the reaction Rh(CH2CHCH2)3* → Rh(CH2CHCH2)2(CH2CHCH)* + H* on Rh(100) by rev-vdW-DF2 (remark: this method missed its lab check; it probably has a faster way to split) => energy of the transition state relative to the gas-phase reactant -3.97 eV
reaction Mo(CH2CHCH2)Cp(CO)2* → Mo(cyclo[CCHCHCHCH])(CH2CHCH2)(CO)2* + H* on Mo(321) precovered with 1.8 CH2CHCH2 per nm², cell cross-section 1.67 nm^2 by rev-vdW-DF2 (remark: this method missed its lab check on clean surfaces' barriers; the layer rearranges into a higher form than its reference, and a lower one may exist; the search may have missed a lower arrangement of the layer) => energy of the transition state relative to the gas-phase reactant -4.27 eV, energy of the transition state less that on the clean surface, both relative to the gas 0.49 eV
reaction AlH3(N(CH3)3)* → AlH3* + N(CH3)3* on Ir(111) precovered with 3.1 acac per nm², 1.61 nm² cell, acac: acetylacetonate by optB88-vdW//rev-vdW-DF2 (remark: the same calculation in rev-vdW-DF2 missed its lab check on clean surfaces' barriers; the layer has a lower arrangement that the search missed; the barrier may be far too high, as the path may not begin at the reactant's lowest pose; the layer rearranges into a higher form than its reference, and a lower one may exist; the search may have missed a lower arrangement of the layer; any barrier to entering the layer is left out; only an estimate, as no saddle converged) => energy of the transition state relative to the gas-phase reactant -1.81 eV
NH3* → NH2* + H* step on ruthenium(0001) carrying 1.9 preadsorbed N,N'-dimethylacetamidinate (Me-amd) ligands per nm², 1.59 nm² cell, Me-amd: N,N'-dimethylacetamidinate by r2SCAN+rVV10//rev-vdW-DF2 (remark: the same calculation in rev-vdW-DF2 missed its lab check on clean surfaces' barriers; any barrier to entering the layer is left out) => energy of the transition state relative to the gas-phase reactant 0.27 eV